Simulation summary

[GGA-PBEsol] Ti_Co at the Si-terminated CoSi2(111)/Si-terminated 3C-SiC(111) coincidence interface, areal solute density 1/1.10 nm⁻², commensurate 9:13 surface cells, θ = 13.9°, ε(SiC) = 1.5%, 1.5% (remark: not checked against measurements; an idealized interface, with no sites tried inside the SiC; may depend strongly on the coverage; the solute relaxes over 1 Å off that site): segregation energy from its most stable form, off the lattice sites beside an empty Co site, in bulk CoSi2 (negative if bound) (most stable site) = -0.70 eV